Task: estimate the DD-PBE0 on HSE06 geometries result for a nearest-neighbor Cl_O–F_O pair in baddeleyite (ZrO2) (charge -1, spin 1/2, on the O site with 3 Zr at a mean 2.09 Å and the O site with 3 Zr at a mean 2.09 Å, about C1 symmetry, nucleus: Zr with 6 O at 2.09 to 2.37 Å and 1 Cl at 2.49 Å, with the most spin) (remark: hardly checked against measurements for such a metal; this charge is never the stable one; the orbital term is left out, and may be large; the isotropic part lacks core polarization).
Answer: axial hyperfine parameter b of ⁹¹Zr (defined by A∥ = a + 2b) -11.0 MHz

Task: estimate the r2SCAN on HSE06 geometries result for Al on Zr's site next to W on Hf's site in HfZrO4 [Pc] (polar orthorhombic phase, Hf and Zr in alternate (001) planes, charge 0, spin 1/2, about C1 symmetry, nucleus: Zr with 7 O at 2.03 to 2.31 Å, 3.45 Å from the atom with the most spin) (remark: hardly checked against measurements for such a metal; the isotropic part lacks core polarization; in a test radical the isotropic part was over 25% off the all-electron value).
Answer: axial hyperfine parameter b of ⁹¹Zr (defined by A∥ = a + 2b) -0.50 MHz